With DFT-r2SCAN, we obtain for TiTa2Ir in Ama2 a Bader partial charge averaged over Ti sites of 1.22 e, a Bader partial charge averaged over Ta sites of 0.62 e and a Bader partial charge averaged over Ir sites of -2.46 e.